Computed values

- Pca2_1 HfO2 (100) slab in vacuum (6 cation layers), polar axis along c, 1×2 supercell, clean surfaces, 2 Al substituting for Hf in the second cation layer, 1 O vacancy, both per 51 Å² supercell: r2SCAN on r2SCAN+rVV10 geometries (remark: the same calculation in r2SCAN+rVV10 missed its lab check; the doped film is only metastable; the doped film is only metastable with the dopants in the middle) E(Al in the given layer) − E(Al at the film center) -0.400 eV per Al